At the r²SCAN shifted to the HSE06 gap level, defect chalcopyrite ZnGa2S4 [I-4] shows a refractive index in the long-wavelength limit of 2.33, an optical permittivity ε_opt of 5.45, an index of refraction at 589 nm of 2.43, a birefringence Δn at long wavelengths of 0.005, a Δn(589 nm) of 0.008 and a reciprocal dispersive power of 18.

At the DFT (r2SCAN) level, FePS [P21/c] shows an elastic stiffness constant C11 of 385 GPa, an elastic stiffness constant C12 of 54.1 GPa, an elastic stiffness constant C13 of 59.7 GPa, an elastic stiffness constant C22 of 441 GPa, an elastic stiffness constant C23 of 43.4 GPa and an elastic stiffness constant C33 of 397 GPa.

At the r²SCAN+rVV10 level, TaMo3Se2S6 [Pmm2] shows a bare intraband plasma frequency ħω_p of 1.66 eV, a minimum unscreened ħω_p over polarizations of 1.04 eV, a lowest-energy plasmon of 22.05 eV, an interband absorption edge of 0.44 eV, a total solar absorptance of an opaque surface of 66 % and a visible light transmission (VLT) through a 10 nm film of 40 %.

According to r²SCAN+rVV10, Rb2KYCl6 [P21/c] has an electron effective mass of 7.60 mₑ.

At the r²SCAN+U level, VAs2O7 [P21] shows a principal EFG component Vzz at the V site of 7.64 ×10²¹ V/m², a quadrupole asymmetry parameter for vanadium of 0.41, an absolute value of the nuclear quadrupole coupling constant of vanadium of 9.61 MHz and a highest ν_NQR(V) of 2.02 MHz.

According to r²SCAN+U+rVV10, Fe2VBr8 [C2/m] has a shortest Fe–Br distance of 2.30 angstrom and a shortest V–Br distance of 2.61 angstrom.

At the r²SCAN+U level, YWO4 [Cmmm] shows an electron effective mass of 1.30 mₑ.

According to r²SCAN+U, CuCdCr4O8 [I-4m2] has a cell volume per atom of 10.8 Å3/atom.